Simulation summary

- ScPdAs in Pnma: r2SCAN meta-GGA formation energy -1.21 eV per atom
- Zr$_6$AlSn in P$\bar{6}$m2, no. 187: r2SCAN meta-GGA states at the Fermi level per eV per atom of its element (Zr 4d) 0.63, states at the Fermi level per eV per atom of its element (Al 3p) 0.29, states at the Fermi level per eV per atom of its element (Sn 5s) 0.031, states at the Fermi level per eV per atom of its element (Sn 5p) 0.25
- Er2CoSi2 in C2/m: r2SCAN meta-GGA reflectance (450 nm) 42 %, reflectance (550 nm) 44 %, reflectance (633 nm) 47 %, reflectance (650 nm) 47 %
- Zr$_{10}$CrSb$_4$As in I422, no. 97: r2SCAN meta-GGA (remark: metallic, and in good metals electrons carry most of the heat) bulk over shear modulus 1.95, longitudinal sound speed 5.15 km/s, transverse sound speed 2.84 km/s, mean sound speed 3.17 km/s, Debye temperature 340 K, minimum lattice thermal conductivity 0.78 W/(m K)
- K$_2$CoTiS$_4$ in Fddd, no. 70: r2SCAN+rVV10 volume 25.4 Å³ per atom
- EuSiF$_6$ in R$\bar{3}$m, no. 166: r2SCAN shifted to the HSE06 gap refractive index at 589 nm (across c) 1.49, refractive index at 589 nm (along c) 1.51
- TiCrSb in Pnma, no. 62: r2SCAN meta-GGA elastic constant (C11) 141 GPa, elastic constant (C12) 71.7 GPa, elastic constant (C13) 55.5 GPa, elastic constant (C22) 159 GPa, elastic constant (C23) 65.9 GPa, elastic constant (C33) 160 GPa
- Rb2CaFeF6 in I4/mmm: r2SCAN+U electron effective mass 2.10 electron masses
- TiRh$_6$Al in P4/mmm, no. 123: r2SCAN meta-GGA absorption of a small sphere in water (400 to 700 nm) 8.6 μm²/μm³, absorption of a small sphere in water (700 to 1350 nm) 2.6 μm²/μm³
- SrHf$_7$O$_{15}$ in P$\bar{1}$, no. 2: r2SCAN meta-GGA energy above hull 73 meV/atom, cohesive energy 7.56 eV/atom, density 9.47 g/cm³, formation energy with spin-orbit coupling -3.691 eV/atom
- Na$_2$InPuBr$_6$ in R3, no. 146: r2SCAN+U mean Bader charge (Na) 0.88 e, mean Bader charge (In) 0.76 e, mean Bader charge (Pu) 1.95 e, mean Bader charge (Br) -0.75 e
- LaPdSb in F$\bar{4}$3m, no. 216: r2SCAN+rVV10 electron density of states mass 2.7 m_e, effective density of conduction states at 300 K 1.1e+20 per cm³, distance to the next conduction band 1.86 eV, hole mass 0.25 m_e, hole density of states mass 0.65 m_e, effective density of valence states at 300 K 1.3e+19 per cm³